With r²SCAN, we obtain for substitutional In on the Al site in AlPtRh2 [I-4m2] (1 out of 8) a substitution energy E_sub of 1.22 eV.

Calculations on Ni substituting for Ti (12-fold site) in Ti5Se4 [I4/m] (1 in 15) with OFR2 (remark: doubtful: it includes the strain energy of another functional's geometry) yield a substitution energy E_sub of 0.82 eV.

Calculations on substitutional Sr on the Ba site in AuPtBaAs2 [Cmme] (1 out of 6) with r²SCAN yield a substitution energy E_sub of 0.16 eV.

With r²SCAN, we obtain for Zn substituting for Ga in chalcopyrite CuGaS2 [I-42d] (1 in 8) a substitution energy E_sub of 0.33 eV.

With HSE06+D3(BJ), we obtain for substitutional P on the Bi site (5-fold site) in BiAt [C2/m] (1 out of 12) (remark: doubtful: it includes the strain energy of another functional's geometry) a substitution energy E_sub of 1.50 eV.

With r2SCAN+SOC, we obtain for substitutional Sr on the La site in Pd4LaCa3 [P4/mmm] (1 out of 4) (remark: doubtful: it includes the strain energy of another functional's geometry) a substitution energy E_sub of 0.53 eV.

Calculations on Pd substituting for Pt (11-fold site) in Pt5SnP [P4/mmm] (1 in 20) with SevenNet-0 (machine-learned potential) yield a substitution energy E_sub of -0.34 eV.

With GGA-PBEsol, we obtain for substitutional Nb on the Sn site in Sn2MnBa3O9 [P-3m1] (1 out of 4) (remark: doubtful) a substitution energy E_sub of -4.45 eV.

With TM, we obtain for substitutional Mg on the Sc site (site 2 of 2) in HfPbSc2O6 [R3] (1 out of 8) (remark: doubtful: it includes the strain energy of another functional's geometry) a substitution energy E_sub of 3.72 eV.

With GGA-PBEsol, we obtain for substitutional W on the Ta site in Al2NbTa [P4/mmm] (1 out of 8) a substitution energy E_sub of 0.65 eV.

With SG4, we obtain for substitutional Cd on the Ga site (site 3 of 7) in Ga7InTe3Se5 [P3m1] (1 out of 21) (remark: doubtful: it includes the strain energy of another functional's geometry) a substitution energy E_sub of 1.04 eV.

Calculations on Ir substituting for W in WAl12 [Im-3] (1 in 4) with HSE (remark: doubtful) yield a substitution energy E_sub of -2.03 eV.

Calculations on substitutional B on the Ge site in Ag2GeSeTe2 [Cm] (1 out of 6) with r2SCAN+rVV10 yield a substitution energy E_sub of 0.97 eV.

Calculations on In substituting for Mg in MgAl2O4 spinel [Fd-3m] (1 in 8) with r²SCAN (remark: doubtful) yield a substitution energy E_sub of 5.72 eV.

Calculations on substitutional Sb on the Mo site (8-fold site) in a sheet of MoSTe (1 out of 12) with HSE (remark: doubtful: it includes the strain energy of another functional's geometry) yield a substitution energy E_sub of 4.98 eV.

With HSE, we obtain for substitutional Zn on the Cu site in AlCuRh2 [Fm-3m] (1 out of 8) a substitution energy E_sub of -1.42 eV.

With OFR2, we obtain for substitutional Se on the Br site in MoCs2Br6 [Fm-3m] (1 out of 24) (remark: doubtful: it includes the strain energy of another functional's geometry) a substitution energy E_sub of 1.09 eV.

With GGA-PBEsol, we obtain for substitutional Hg on the Cd site in stannite-type SnCdCu2Te4 (1 out of 4) a substitution energy E_sub of 0.40 eV.

With r²SCAN, we obtain for substitutional Hg on the Cd site in Cd2BaK2Te4 [P-1] (1 out of 6) a substitution energy E_sub of 0.72 eV.

With GGA-PBEsol, we obtain for substitutional Ag on the vanadium site in A15 PdV3 (1 out of 24) a substitution energy E_sub of 0.92 eV.

Calculations on substitutional Pt on the Nb site (11-fold site) in pentaniobium trisilicide (Nb5Si3) [Fmmm] (1 out of 20) with TM (remark: doubtful: it includes the strain energy of another functional's geometry) yield a substitution energy E_sub of 1.34 eV.

With r²SCAN, we obtain for substitutional Ta on the Ni site in dinickel boride (Ni2B) [I4/mcm] (1 out of 16) a substitution energy E_sub of 0.16 eV.

Calculations on substitutional Ru on the Mg site in spinel V2MgO4 [Fd-3m] (1 out of 4) with GGA-PBEsol (remark: not the ground state; doubtful) yield a substitution energy E_sub of 6.50 eV.

With MACE-MPA-0 (machine-learned potential), we obtain for substitutional Cd on the In site in InZn2PN4 [Pmn21] (1 out of 4) a substitution energy E_sub of 0.88 eV.

Calculations on As substituting for Te (next to 3 Hf) in a sheet of Hf3SnSe6Te2 (1 in 6) with HSE (remark: doubtful: it includes the strain energy of another functional's geometry) yield a substitution energy E_sub of 1.34 eV.

With r²SCAN, we obtain for substitutional Pb on the Sn site in InSnAuSe3 [Cmcm] (1 out of 6) a substitution energy E_sub of -0.36 eV.

With r2SCAN+rVV10, we obtain for substitutional Pd on the Ni site in Ni2Sc2O7 [Fd-3m] (1 out of 8) a substitution energy E_sub of 1.37 eV.

With r²SCAN, we obtain for substitutional Ag on the Cu site in Cu2YO4 [C2/c] (1 out of 8) a substitution energy E_sub of 1.40 eV.

Calculations on substitutional Sb on the Nb site in C15 Co2Nb [Fd-3m] (1 out of 8) with r²SCAN (remark: doubtful: the cells may be in different spin or electronic states, so their differences needn't come from the stated change) yield a substitution energy E_sub of 0.61 eV.

With vdW-DF2, we obtain for substitutional Rh on the Ir site (next to 6 Ga and 7 Ir) in GaIr2 [P2/m] (1 out of 16) (remark: doubtful: it includes the strain energy of another functional's geometry) a substitution energy E_sub of -0.45 eV.

With GAM, we obtain for substitutional Ag on the Mg site in GaMgBa [P4/nmm] (1 out of 8) a substitution energy E_sub of 0.17 eV.

Calculations on substitutional Si on the B site in potassium metaborate (KBO2) [R-3c] (1 out of 12) with MACE-MPA-0 (machine-learned potential) yield a substitution energy E_sub of 1.29 eV.